Task: estimate the HSE result for P substituting for Se in a sheet of WSeTe (1 in 12) (remark: doubtful).
Answer: IP 5.63 eV

Q: What does GGA-PBEsol give for aluminum niobate (AlNbO4) (space group Cmmm, no. 65) (remark: doubtful: it includes the strain energy of another functional's geometry)?
A: The formation energy per atom is -2.88 eV atom⁻¹.

Q: What does PBE+D3(BJ) give for MoSeTe (space group Pmn21, no. 31)?
A: The cell parameter a is 3.367 Å, the lattice constant b is 6.140 Å, the c is 12.72 Å, the D_calc is 7.642 g cm⁻³, the mean nearest-neighbor separation is 2.602 Å and the mean interlayer spacing ⟨d⟩ is 6.360 Å.

Task: estimate the PET-OMat-S (machine-learned potential) result for KP2 (space group Fd-3m, no. 227).
Answer: mean atomic volume 20.2 Å3/atom

Task: estimate the LDA result for Al5PAs4(100) (space group Imm2, no. 44) (4.0 Å film).
Answer: electron affinity χ 3.96 eV

Task: estimate the MEAM (force field) result for a neutral Li interstitial in Li (space group Fm-3m) (36-atom cell, from the pure elements) (remark: doubtful).
Answer: formation energy E_f 0.65 eV

Task: estimate the GGA-PBEsol result for C substituting for N in Li2MnN2 (space group P-3m1) (1 in 18).
Answer: cell parameter a 2.989 Å, c 5.335 Å, mean dopant–neighbour distance over the 6 closest atoms 1.988 Å and per-atom volume change ΔV/V0 0.452 %

Task: estimate the GGA-PBEsol result for AgCu (space group P3m1, no. 156).
Answer: computed energy band gap 0.00 eV